Task: estimate the transition-state theory on ωB97M-V//r²SCAN+rVV10 (no better than guessing on published processes) result for the initial uptake of Si3H8 with no inhibitor on Si(100)-(2×1), with one Cl on each dimer atom versus amorphous SiO2 with 4.1 OH per nm² (precursor at 10 Pa) (remark: r2SCAN+rVV10 missed its lab check on sticking probabilities; first steps on ideal surfaces, not a film's selectivity; one patch of a glass that a learned potential made; the slab has a lower form; this approach missed its lab check on selectivity; uptake on Cl-terminated Si is rough).
Answer: log10 of the uptake rate on Cl-terminated Si over that on SiO2 (400 °C) -1.2, log10 of the uptake rate on Cl-terminated Si over that on SiO2 (500 °C) -1.1 and log10 of the uptake rate on Cl-terminated Si over that on SiO2 (600 °C) -1.0